DFT results

[HSE06+SOC] CuZnGaSe3 (space group Cm), holes: Seebeck coefficient at 900 K and a carrier concentration of 1e+18 cm⁻³ = 651 uV/K, Seebeck coefficient at 900 K and a carrier concentration of 1e+19 cm⁻³ = 456 uV/K, Seebeck coefficient at 900 K and a carrier concentration of 1e+20 cm⁻³ = 261 uV/K, Seebeck coefficient at 900 K and a carrier concentration of 1e+21 cm⁻³ = 93 uV/K
[r²SCAN+SOC] Ag2MgSnTe4 (space group I-42m), holes (remark: The undoped crystal's own electrons and holes change the coefficient by 10 μV/K or more up to 10¹⁹ per cm³ at 600 K and up to 10¹⁹ at 900 K, and the second set's often at heavier doping and lower temperature too. Those values, of which some even have their sign reversed, hang on the gap, and on giving electrons and holes the same relaxation time. r2SCAN usually makes a gap too narrow. HSE06 gives these bands a gap of 0.64 eV): Seebeck coefficient at 900 K and a carrier concentration of 1e+18 cm⁻³ = -49 uV/K, Seebeck coefficient at 900 K and a carrier concentration of 1e+19 cm⁻³ = 127 uV/K, Seebeck coefficient at 900 K and a carrier concentration of 1e+20 cm⁻³ = 246 uV/K, Seebeck coefficient at 900 K and a carrier concentration of 1e+21 cm⁻³ = 117 uV/K
[HSE06+SOC] Ag2CdSnS4 (space group Pc), hole carriers: Seebeck coefficient at 900 K and a carrier concentration of 1e+18 cm⁻³ = 734 uV/K, Seebeck coefficient at 900 K and a carrier concentration of 1e+19 cm⁻³ = 536 uV/K, Seebeck coefficient at 900 K and a carrier concentration of 1e+20 cm⁻³ = 340 uV/K, Seebeck coefficient at 900 K and a carrier concentration of 1e+21 cm⁻³ = 154 uV/K
[r²SCAN+SOC] 1T'-molybdenum ditelluride, hole carriers (remark: The undoped crystal's own electrons and holes change the coefficient by 10 μV/K or more up to 10²⁰ per cm³ at 300 K, up to 10²¹ at 600 K and up to 10²¹ at 900 K, and the second set's often at heavier doping and lower temperature too. Those values, of which some even have their sign reversed, hang on the overlap, and on giving electrons and holes the same relaxation time. r2SCAN can close a real gap. HSE06 gives these bands no gap): Seebeck coefficient at 900 K and a carrier concentration of 1e+18 cm⁻³ = -4 uV/K, Seebeck coefficient at 900 K and a carrier concentration of 1e+19 cm⁻³ = -3 uV/K, Seebeck coefficient at 900 K and a carrier concentration of 1e+20 cm⁻³ = 6 uV/K, Seebeck coefficient at 900 K and a carrier concentration of 1e+21 cm⁻³ = 72 uV/K
[r²SCAN+SOC] Ba3CaSn2O6 (space group P-3m1), electron transport: Seebeck coefficient at 900 K and a carrier concentration of 1e+18 cm⁻³ = -716 uV/K, Seebeck coefficient at 900 K and a carrier concentration of 1e+19 cm⁻³ = -518 uV/K, Seebeck coefficient at 900 K and a carrier concentration of 1e+20 cm⁻³ = -325 uV/K, Seebeck coefficient at 900 K and a carrier concentration of 1e+21 cm⁻³ = -158 uV/K
[HSE06+SOC] Sr4Al6MoO16 (space group I-4m2), hole carriers: Seebeck coefficient at 900 K and a carrier concentration of 1e+18 cm⁻³ = 708 uV/K, Seebeck coefficient at 900 K and a carrier concentration of 1e+19 cm⁻³ = 510 uV/K, Seebeck coefficient at 900 K and a carrier concentration of 1e+20 cm⁻³ = 313 uV/K, Seebeck coefficient at 900 K and a carrier concentration of 1e+21 cm⁻³ = 127 uV/K
[r²SCAN+SOC] AgPdO2 (space group P2/m), holes (remark: The undoped crystal's own electrons and holes change the coefficient by 10 μV/K or more up to 10¹⁸ per cm³ at 300 K, up to 10²⁰ at 600 K and up to 10²¹ at 900 K, and the second set's often at heavier doping and lower temperature too. Those values, of which some even have their sign reversed, hang on the gap, and on giving electrons and holes the same relaxation time. r2SCAN usually makes a gap too narrow. HSE06 gives these bands a gap of 1.23 eV): Seebeck coefficient at 900 K and a carrier concentration of 1e+18 cm⁻³ = -114 uV/K, Seebeck coefficient at 900 K and a carrier concentration of 1e+19 cm⁻³ = -102 uV/K, Seebeck coefficient at 900 K and a carrier concentration of 1e+20 cm⁻³ = 25 uV/K, Seebeck coefficient at 900 K and a carrier concentration of 1e+21 cm⁻³ = 162 uV/K
[r²SCAN+SOC] ErZnAsO (space group P4/nmm), hole carriers: Seebeck coefficient at 900 K and a carrier concentration of 1e+18 cm⁻³ = 714 uV/K, Seebeck coefficient at 900 K and a carrier concentration of 1e+19 cm⁻³ = 516 uV/K, Seebeck coefficient at 900 K and a carrier concentration of 1e+20 cm⁻³ = 320 uV/K, Seebeck coefficient at 900 K and a carrier concentration of 1e+21 cm⁻³ = 134 uV/K